Computed values

With PBEsol+D3, we obtain for Si$_{2}$CGe [P6$_{3}$mc] a N(E) within ~0.4 eV of E$_{F}$ of 0.209 states/eV per atom.
With DFT (PBE), we obtain for Os [P63/mmc] a N(E) within ~0.4 eV of E$_{F}$ of 0.605 states/eV per atom.